{"compound": "MgZn7O8", "space_group": "Cm", "method": "DFT-r2SCAN", "length of lattice vector a [angstrom]": 10.42, "lattice parameter b [angstrom]": 6.490, "lattice constant c [angstrom]": 7.662}
{"compound": "3R-CuInO2", "system": "substitutional ruthenium impurity at the indium site (RuIn), site fraction 1/7", "method": "DFT-r2SCAN", "length of lattice vector a [angstrom]": 3.295, "lattice constant c [angstrom]": 17.27, "avg. dopant–NN distance (6 neighbors) [angstrom]": 2.084, "change in average atomic volume [%]": -1.679}
{"compound": "SbPS", "space_group": "P1", "method": "HSE06+D3", "length of lattice vector a [angstrom]": 4.538, "lattice parameter b [angstrom]": 6.012, "lattice constant c [angstrom]": 6.722, "density [g/cm³]": 3.830, "average nearest-neighbour interatomic distance [angstrom]": 2.240, "average nearest-neighbor distance around Sb (CN = 2) [angstrom]": 2.514}
{"compound": "HfMoFe4", "space_group": "F-43m", "system": "Ti substituting for Hf, 1 in 4", "method": "DFT-r2SCAN", "remark": "doubtful", "length of lattice vector a [angstrom]": 6.891, "avg. dopant–NN distance (16 neighbors) [angstrom]": 2.867, "change in average atomic volume [%]": -1.221}
{"compound": "Ba2TiSnO6", "space_group": "Pmm2", "method": "DFT-PBEsol", "length of lattice vector a [angstrom]": 4.049, "lattice parameter b [angstrom]": 8.051, "lattice constant c [angstrom]": 4.100}
{"compound": "NbSe2", "space_group": "P63/mmc", "system": "substitutional bromine impurity at the selenium site (BrSe) (site 2 of 2), site fraction 1/32", "method": "r2SCAN+D3(BJ)", "length of lattice vector a [angstrom]": 3.468, "lattice constant c [angstrom]": 25.16, "avg. dopant–NN distance (3 neighbors) [angstrom]": 2.715, "change in average atomic volume [%]": 0.510}
{"compound": "Mg2Ga", "space_group": "P-62c", "system": "substitutional tin impurity at the magnesium site (SnMg) (13-fold site), 4.17% Sn doping", "method": "DFT-PBEsol", "length of lattice vector a [angstrom]": 7.843, "lattice constant c [angstrom]": 6.689, "avg. dopant–NN distance (13 neighbors) [angstrom]": 3.139, "change in average atomic volume [%]": 0.345}
{"compound": "Sn2As2Te5", "space_group": "P-3m1", "system": "substitutional phosphorus impurity at the arsenic site (PAs), 25% P doping", "method": "r2SCAN+rVV10", "length of lattice vector a [angstrom]": 4.207, "lattice constant c [angstrom]": 17.25, "avg. dopant–NN distance (6 neighbors) [angstrom]": 2.880, "change in average atomic volume [%]": -0.835}
{"compound": "V2AlC MAX phase", "space_group": "P63/mmc", "system": "substitutional tungsten impurity at the vanadium site (W(V)), site fraction 1/16", "method": "DFT-r2SCAN", "length of lattice vector a [angstrom]": 2.894, "lattice constant c [angstrom]": 13.14, "avg. dopant–NN distance (3 neighbors) [angstrom]": 2.079, "change in average atomic volume [%]": 0.863}
{"compound": "TiTaC2", "space_group": "R-3m", "method": "DFT-PBEsol", "length of lattice vector a [angstrom]": 3.098, "lattice constant c [angstrom]": 60.38}
{"compound": "Sr2ScIr4Ge3", "space_group": "P-4m2", "method": "DFT-r2SCAN", "length of lattice vector a [angstrom]": 4.211, "lattice constant c [angstrom]": 10.91}
{"compound": "zinc-blende BeS", "space_group": "F-43m", "experiment": "a = 4.89 Å (zincblende, 298 K)", "method": "DFT-r2SCAN", "length of lattice vector a [angstrom]": 4.869}